r2SCAN predicts that AgTeS2 (Pmn2_1) (P = 2 GPa) has a density of states within about 0.2 eV of the Fermi energy of 0.203 states/eV per atom.

MACE-MPA-0 (machine-learned potential) gives Ni5CoCu4Bi2 intermetallic (Cm) an atomic volume of 14.0 A^3/atom.

r2SCAN gives Ru4Cu3Al3 (Cm) (+1.6% biaxial strain in the (001) plane) an atomic volume of 13.2 A^3/atom.

PBEsol predicts that MnFeCo3Pt3 intermetallic (P4mm) has a magnetic moment of 1.41 Bohr magnetons per atom.

r2SCAN gives the cesium technetium fluoride CsTcF6 (R-3m) ((0001)-plane biaxial strain: +3%, cell clamped out of plane) an elastic strain energy of 1.462 meV per atom and an average in-plane normal stress (+ tensile, − compressive) of 0.828 GPa.

r2SCAN gives SnBi2HfO6 (R3) an atomic volume of 15.0 A^3/atom.

rev-vdW-DF2 predicts that Ag3NbP2Cl2 (Fmm2) has a heat of formation of -0.19 eV per atom.

HSE06 predicts that the barium chromium oxide BaCrO4 (I4_1/a) (P = 2.5 GPa) has a lattice parameter along the a axis of 5.279 Å, a cell length c of 13.06 Å, a crystal density of 4.623 g cm⁻³, an average nearest-neighbor distance of 1.814 Å, a shortest Ba–neighbor distance in the first coordination shell of 2.742 Å and a d_max from Ba to its first coordination shell of 2.768 Å. In the lab, BaCrO4 (orthorhombic, Pnma) at ambient pressure shows a density of 4.49 g/cm³.

PET-OMat-S (machine-learned potential) predicts that MgHg4SSe4 (R3m) has an elastic stiffness constant C44 of 12.71 GPa, a Poisson's ratio (Voigt–Reuss–Hill average) of 0.347, a polycrystalline longitudinal sound velocity of 3.062 km s⁻¹, a shear sound speed (polycrystalline) of 1.483 km s⁻¹ and a Debye temperature (elastic) of 161.1 K.

r2SCAN predicts that the cesium nickel fluoride Cs2NiF5 (P4/mmm) (remark: doubtful) has an electron band mass of 9.19 mₑ.

PBEsol predicts that ordered Hf0.5Zr0.5Fe2 (F-43m) (-1% [001] uniaxial strain) has a crystal density of 10.03 g cm⁻³, an average nearest-neighbor distance of 2.562 Å, a shortest Hf–neighbor distance in the first coordination shell of 2.835 Å, a d_max from Hf to its first coordination shell of 2.982 Å and a mean transverse strain ε_trans of 0.357 %.

HSE06 predicts that BaIr2In9 intermetallic (P6/mmm) has a calculated bandgap of 0.00 eV.

SevenNet-l3i5 (machine-learned potential) predicts that the cesium lithium aluminum hydride Cs2LiAlH6 (Fm-3m) has an elastic stiffness constant C11 of 22.28 GPa, an elastic stiffness constant C12 of 23.60 GPa and an elastic stiffness constant C44 of 25.30 GPa.

PBEsol gives the tungsten platinum germanide WPtGe (Pnma) a compression modulus of 248 GPa.

r2SCAN predicts that the hafnium molybdenum germanide Hf2MoGe2 (P4/mbm) has a compression modulus of 171 GPa.

PBEsol gives ordered Cd0.5Zn0.5Te (Pna2_1) (-3.6% [001] uniaxial strain) an electron band mass of 0.08 mₑ.

r2SCAN gives Sc4AsP3S8Se8 (C2) an electron band mass of 1.20 mₑ.

r2SCAN+D3(BJ) predicts that CS2 (R-3c) has an electron band mass of 2.04 mₑ.

PBEsol gives the magnesium beryllium manganese telluride MgBeMn2Te4 (Cm) (uniaxial ε_[010] = +4.5%, ε_⊥ = 0) an electron band mass of 3.02 mₑ.

DD-RSH-CAM gives LiNbO3-type MgTiO3 (R3c) (+1.5% [1-100] uniaxial strain) a calculated minimum direct energy gap of 6.827 eV. In experiments on unstrained MgTiO3 (geikielite, R-3), the band gap is 3.7 eV.

HSE06 predicts that CaAgPb2 intermetallic (P4/nmm) (remark: doubtful) has a density of states within about 0.2 eV of the Fermi energy of 0.433 states/eV per atom.

r2SCAN gives Fe3Pt4Si (I4/mmm) a density of states within about 0.2 eV of the Fermi energy of 0.578 states/eV per atom, a spin polarization near the Fermi level of -58.90 %, an isotropic shear modulus μ (Hill approximation) of 68.68 GPa, an isotropic Young's modulus in the Voigt–Reuss–Hill (VRH) scheme of 186.5 GPa, an elastic stiffness constant C11 of 278.0 GPa and an elastic stiffness constant C12 of 224.3 GPa.

LAK predicts that Ti3Pb intermetallic (I4/mmm) has a density of states within about 0.2 eV of the Fermi energy of 1.124 states/eV per atom and an avg. Fermi velocity v_F of 2.465 10⁵ m/s.

MS-PBEl gives Mn2PdAl3 intermetallic (P4/mmm) (AFM, alternating (100) planes) (remark: doubtful: it includes the strain energy of another functional's geometry) a total energy relative to the ferromagnetically initialized calculation of 101.6 meV per Mn atom.